{"formula": "Rh", "sg": "#225", "case": "freestanding 2.29 nm (110) film, d = 17 ML, current parallel to [001], T = 300 K", "xc": "PBEsol on rescaled r2SCAN geometries", "remark": "not checked against measurements; functionals differ widely on its moments", "Sharvin conductance per unit width [G₀/nm]": 45.4, "ballistic electrical conductance divided by cross-section area [×10¹⁵ S/m²]": 1.55, "area-normalized ballistic conductance relative to bulk": 0.648, "conductivity ratio σ/σ_bulk assuming equal, constant relaxation times": 0.406}
{"formula": "MoP", "sg": "P-6m2", "case": "free-standing 0.84 nm thick (10-10) film, 6 atomic layers, unlike faces with the top one P-terminated, with 9.7 H atoms/nm² adsorbed in an ordered layer on the top face, 300 K, current along [1-210]", "xc": "DFT (r2SCAN)", "remark": "not checked against measurements", "Sharvin conductance per unit width [G₀/nm]": 6.46, "ballistic electrical conductance divided by cross-section area [×10¹⁵ S/m²]": 0.595, "area-normalized ballistic conductance relative to bulk": 0.993, "conductivity ratio σ/σ_bulk assuming equal, constant relaxation times": 0.579, "ballistic conductance normalised by that of the bare film for the same transport direction": 0.840}
{"formula": "Ir", "sg": "#225", "case": "freestanding 1.16 nm (100) film, 6-atomic-layer slab, ordered F adsorption on the top side at a coverage of 6.7 × 10¹⁴ atoms/cm², conduction along [011] at 300 K", "xc": "DFT (r2SCAN)", "remark": "not checked against measurements", "Sharvin conductance per unit width [G₀/nm]": 17.5, "ballistic electrical conductance divided by cross-section area [×10¹⁵ S/m²]": 1.17, "area-normalized ballistic conductance relative to bulk": 0.586, "conductivity ratio σ/σ_bulk assuming equal, constant relaxation times": 0.408, "ballistic conductance normalised by that of the bare film for the same transport direction": 0.693}
{"formula": "AlRu", "sg": "#221", "case": "freestanding 1.05 nm (110) film, d = 5 ML, current parallel to [11̄0], T = 300 K", "xc": "DFT (r2SCAN)", "remark": "not checked against measurements; magnetic here, unlike the bulk, perhaps spuriously; functionals differ widely on its moments", "conductance per unit width in the ballistic limit (Fermi energy shifted by -0.2 eV) [G₀/nm]": 13.9, "conductance per unit width in the ballistic limit (Fermi energy shifted by -0.1 eV) [G₀/nm]": 13.0, "conductance per unit width in the ballistic limit (Fermi energy shifted by +0.1 eV) [G₀/nm]": 10.9, "conductance per unit width in the ballistic limit (Fermi energy shifted by +0.2 eV) [G₀/nm]": 9.22}
{"formula": "Mo", "sg": "#229", "case": "freestanding 0.22 nm (110) film, thickness 1 ML, temperature 300 K, current direction [001]", "xc": "PBEsol on rescaled r2SCAN geometries", "remark": "not checked against measurements; the relaxation wasn't fully converged; functionals differ widely on its moments", "conductance per unit width in the ballistic limit (Fermi energy shifted by -0.2 eV) [G₀/nm]": 10.3, "conductance per unit width in the ballistic limit (Fermi energy shifted by -0.1 eV) [G₀/nm]": 10.8, "conductance per unit width in the ballistic limit (Fermi energy shifted by +0.1 eV) [G₀/nm]": 11.2, "conductance per unit width in the ballistic limit (Fermi energy shifted by +0.2 eV) [G₀/nm]": 11.2}
{"formula": "Cu", "sg": "Fm-3m", "case": "free-standing 1.24 nm thick (111) film, 6 atomic layers, with 9 O atoms/nm² adsorbed in an ordered layer on the top face, 300 K, current along [1-21]", "xc": "RPBE on rescaled r2SCAN geometries", "remark": "not checked against measurements; functionals differ widely on its moments", "Sharvin conductance per unit width [G₀/nm]": 13.3, "ballistic electrical conductance divided by cross-section area [×10¹⁵ S/m²]": 0.809, "area-normalized ballistic conductance relative to bulk": 0.754, "conductivity ratio σ/σ_bulk assuming equal, constant relaxation times": 0.529, "ballistic conductance normalised by that of the bare film for the same transport direction": 0.758}